Calculated properties

Formula, Symmetry, Theory, Magnetization M [Bohr magnetons per atom]
LiFeO2, Immm, r2SCAN+U, 0.00
CsRbO, Pnma, r²SCAN, 0.00
Rb2Sr2Ir2O9, P3, r²SCAN, 0.00
tetragonal barium mercury tin telluride BaHgSnTe4, #82, r²SCAN, 0.00
Rb2TaBr4F2, C2/m, r2SCAN+rVV10, 0.00
tetragonal sodium barium copper oxide NaBa2CuO4, #139, GGA-PBE, 0.00
cubic lithium silver antimonide Li7Ag5Sb4, #215, GGA-PBE, 0.00
LiMnO(AsO4), P-1, r2SCAN+U, 0.00